crystal	case	method	N self-force constant (same in all directions) [eV/Å²]
rock salt MgO	N atom occupying an O lattice site (NO), defect charge of -1	r²SCAN	19.6
zinc blende BP	N atom occupying a P lattice site (NP), neutral charge state	PBEsol	18.9